When an F atom (bonded to 2 Al of the surface; F-surface Al 1.75 to 1.78 Å) of reacted F2 (split into 2 × F (on Al)) on non-crystalline Al2O3 carrying 7.2 fluorine atoms per nm² of surface (adsorbed at an areal density of 0.90/nm²) is calculated with r²SCAN ΔSCF on r²SCAN+rVV10 geometries (remark: not checked against measurements; one small patch, and a learned potential made the glass; the surface is metastable, as it has a lower form; other products may be lower), the core-level F 1s binding-energy shift (relative to F bonded to F in gaseous F2) is -1.66 eV, the initial-state part of the F 1s shift (relative to F bonded to F in gaseous F2) is 0.11 eV and the final-state (screening) part of the F 1s shift (relative to F bonded to F in gaseous F2) is -1.77 eV.
When interstitial C paired with Mo substituting for Ru in hexagonal Ru (ruthenium) (No. 194) (96-site cell, d_pair = 4.53 Å, 1 host neighbor in common, CN(C–Ru) = 6) is calculated with PBEsol on rescaled r²SCAN geometries (remark: not checked against measurements; may not be converged with the k-mesh), the binding energy (positive if they attract) is 0.009 eV.
When a gain peak (mostly the antisymmetric deformation of CH3 bonded to Ge) in the infrared difference spectrum (after less before, reacting groups only, field normal to the surface, 20 cm-1 line width) of the step GeH3CH3(g) → GeH2CH3* + H* (at the two atoms of one dimer (bare Si and bare Si)) on bare Si(001) slab with the (2×1) reconstruction (lateral cell size 2.4 nm²) is calculated with r²SCAN+rVV10 (remark: not checked against measurements; the product may have lower forms), the infrared intensity gained (per cell, as that of one line of the same height) is 4.2 km/mol.
When Na on C's site in 4H-SiC (P63mc) (4H polytype, hexagonal (h) C site, charge +2, 1 unpaired electron, Na relaxed off the site, like an interstitial beside a vacancy, no free-carrier scattering, 1e20 defects/cm³, averaged over directions) is calculated with PBEsol (partly with r²SCAN force constants) + T-matrix and Boltzmann transport (remark: the same calculation in r2SCAN missed its lab check on dopants that give free carriers; the defect's scattering is probably a little low; leaves out scattering by the defect's spin or reorientation; may not be converged in the phonon mesh; from a small supercell, whose images affect the defect strongly; rough, as a distortion around the defect is nearly unstable; sensitive to a small gap between the defect's levels), the lattice thermal conductivity at 200 K is 194 W/(m K), the lattice thermal conductivity at 400 K is 105 W/(m K) and the lattice thermal conductivity at 600 K is 76.9 W/(m K).
When a Zn atom (bonded to 4 O; 2.95 Å from the defect) at an O vacancy holding two H (charge 0; as two H on metals; the missing O was bonded to 3 In and 1 Zn; nearest metals Zn at 2.3 Å, In at 2.3 Å, In at 2.4 Å, In at 2.5 Å and In at 3.0 Å) in amorphous In-Ga-Zn oxide (In:Ga:Zn = 1:3:6) is calculated with HSE06 on r²SCAN geometries (remark: such values missed their lab check; a learned potential made the glass), the quadrupole coupling C_Q of ⁶⁷Zn is 23.6 MHz.
When Ru replacing Ti at the Si-terminated 3C-SiC(111)/C54 TiSi2(001) coincidence interface (one solute per 0.59 nm² of interface, 3:7 surface-cell match, rotation angle 10.7°, SiC under 1.6% and 1% in-plane strain, a shortest, c longest) is calculated with PBEsol (remark: not checked against measurements; an idealized interface, with no sites tried inside the SiC), the segregation energy from a substitutional site in bulk TiSi2 (negative if bound) (most stable site) is -0.75 eV.
We ran r2SCAN on the 11 non-hydroxyl O atoms (those within 4 Å of the defect) at interstitial H (charge -1; as a hydroxyl; nearest metals Zn at 2.0 Å, Zn at 2.3 Å, Zn at 2.5 Å, Zn at 2.5 Å and Zn at 2.8 Å) in amorphous ternary oxide containing indium and zinc in a mole ratio of 1 to 5 (remark: not checked against measurements; a learned potential made the glass; it may ionize in a larger cell; metals trap two of the electrons, and in HSE06 such forms are almost never as stable as charge +1; without the cell's charged background, about 0.2 eV higher per unit of positive charge) and found that its mean initial-state O 1s binding-energy shift (relative to the same atoms without the defect) is 0.01 eV.
We ran DD-RSH-CAM on substitutional lead on the zinc site in zinc-blende ZnS (No. 216) (remark: a further charge may be stable) and found that its highest stable charge is 2 e and its lowest stable charge is 0.00 e.
We ran a mean-field microkinetic model on r²SCAN+rVV10//rev-vdW-DF2 (worse than guessing on published processes) on thermal ALD of PtSi on Si-terminated PtSi(011) (axes b < a < c) from Pt(CH3)2(cod), then SiH3CH3 (doses: 10 Pa for 2 s then 100 Pa for 10 s, with 5 s purges, cod: 1,5-cyclooctadiene) (remark: this model missed its lab check; growth from the precursor alone may be false; the model has no sink for the precursor's carbon, so any that stays limits growth; saturation is unsure, as dense layers rebuild the surface; no growth of PtSi, with solid C favoured; that may be false, as this functional puts deposition too far uphill) and found that its net Pt growth per cycle (300 °C) is 0.00 atoms/nm² and its net Si growth per cycle (300 °C) is 0.00 atoms/nm².
When a free-standing (111) film of 6 cation layers cut from polar orthorhombic (Pca21) HfO2 (polar axis c, with 1 × (OH⁻ added on the positive face and H⁺ added on the negative face) per 45 Å² cell) is calculated with r²SCAN+rVV10 (remark: not checked against measurements), the polar displacement in the film's middle as a share of the bulk's (along the bulk's direction) is 103 %, the polar displacement of the cations relative to the anions in the film's middle (in-plane magnitude) is 0.233 Å and the polar displacement of the cations relative to the anions in the film's middle (toward the positive face) is 0.180 Å.
We ran r2SCAN on cubic CdTe (cadmium telluride) (No. 216) (one-dimensional strain normal to (111), laterally clamped) (remark: not checked against measurements) and found that its ideal strength in uniaxial strain (first peak of the true stress) is 6.08 GPa, its engineering tensile strain at the peak stress is 13.5 % and its ratio of the ideal strength to the longitudinal modulus is 0.090.
When Al(hfac)(CH3)2 adsorbed on Al/Cu-terminated θ-CuAl2(101) (hfac: hexafluoroacetylacetonate) is calculated with detailed balance with unit sticking on rev-vdW-DF2 (remark: this method missed its lab check on binding energies; some starts fell apart, so it may be short-lived), the log10 of the desorption rate constant in s⁻¹ (200 °C) is 1.8, the log10 of the desorption rate constant in s⁻¹ (300 °C) is 4.9 and the log10 of the desorption rate constant in s⁻¹ (400 °C) is 7.2.